First-principles data

crystal  symmetry  functional  states at the Fermi level [per eV per atom]
Hf2ZrNi3PdAs4  Pm  DFT (r2SCAN)  0.13
Ca2LaZn2Ge2 (calcium lanthanum zinc germanide)  R-3m  r2SCAN+rVV10  0.50
Sc4CoPt2Zn intermetallic  R-3m  DFT (r2SCAN)  0.41
ZrFe4Sb  F-43m  DFT (r2SCAN)  0.21
Mg4Pd2CuAg intermetallic  R-3m  DFT (r2SCAN)  0.34
AsGaN2V4  P-6m2  DFT (r2SCAN)  0.55
CSbV2  R-3m  DFT (r2SCAN)  0.37
EuO8P2Ru  C2/m  DFT (r2SCAN)  0.67
Sc6CoZn5 intermetallic  Cmmm  DFT (r2SCAN)  0.63
Sc5RuGa4 intermetallic  P4/mmm  DFT (r2SCAN)  0.39
CrPd3Au2 intermetallic  Cmmm  DFT (r2SCAN)  0.64
Pt4Cu5Ag intermetallic  Pmmm  DFT (r2SCAN)  0.52
Ba4LaTi5O15 (barium lanthanum titanium oxide)  C2/m  r2SCAN+U  0.14
WC-type CrC  P-6m2  DFT (r2SCAN)  0.30
AsSbSn  Imm2  r2SCAN+rVV10  0.29
Mg2Ir3Sn intermetallic  Cmmm  DFT (r2SCAN)  0.20
CaMg4Ir intermetallic  Pmma  DFT (r2SCAN)  0.49
Hf6RuAs2 (hafnium ruthenium arsenide)  P-62m  DFT (r2SCAN)  0.73
Zr5Mn4Cu intermetallic  P4/mmm  DFT (r2SCAN)  0.76
Y4IrGa3  Pmm2  DFT (r2SCAN)  0.77
ScTi2Zn3 intermetallic  P4/mmm  DFT (r2SCAN)  0.42
Li5IrO6 (lithium iridium oxide)  C2/m  DFT (r2SCAN)  0.32
MgRuIr2Ga4  R-3m  DFT (r2SCAN)  0.26
C2GeInV4  P-6m2  DFT (r2SCAN)  0.52